| crystal | system | functional | remark | quadrupole coupling eQVzz/h of ⁹¹Zr [MHz] | field-gradient asymmetry η | net spin on the atom (in its Voronoi cell) [electrons] | net s spin on the atom (in its PAW sphere) [electrons] | net p spin on the atom (in its PAW sphere) [electrons] | net d spin on the atom (in its PAW sphere) [electrons] |
|---|---|---|---|---|---|---|---|---|---|
| monoclinic ZrO$_2$ | Ca$_\text{Zr}$-Ti$_\text{Zr}$ pair, charge -1, spin 1/2, about C1 symmetry, nucleus: Zr with 7 O at 2.05 to 2.22 Å, 2.2 Å from the atom with the most spin | HSE06 | this charge is never the stable one | -22.9 | 0.56 | -0.006 | -0.001 | -0.001 | -0.004 |